First-principles data

Li2NiO3 (C2/m, no. 12)
functional: r²SCAN+U
formation energy: -1.6 eV/atom

TaIrSn (F-43m, no. 216), (111) face
functional: r²SCAN+rVV10
remark: may be polar
surface energy: 2.4 J/m2